At the rSCAN level, Fe2Te3Se (space group Pm) (remark: doubtful: it includes the strain energy of another functional's geometry) shows an enthalpy of mixing ΔH_mix from the Pnnm end members FeTe2 and FeSe2 of 30.90 meV atom⁻¹.